## TeI4 in I41/amd, +1.2% biaxial strain in the (001) plane
r2SCAN+D3(BJ) results
hole mass (harmonic mean over directions): 1.283 m_e
energy relative to the unstrained cell: 0.656 meV/atom
mean in-plane stress, positive in tension: 0.213 GPa

## SnGaF5 in C2/c
DFT (PBEsol) results
remark: doubtful
hole mass (harmonic mean over directions): 3.213 m_e

## C30H18 in C2/c, no. 15, under 6 GPa pressure
r2SCAN+D3(BJ) results
hole mass (harmonic mean over directions): 0.958 m_e

## Sr3Al2O6 in I4/mmm, no. 139, (100) biaxial strain, ε_∥ = +2.4%, ε_⊥ = 0
LAK results
hole mass (harmonic mean over directions): 1.135 m_e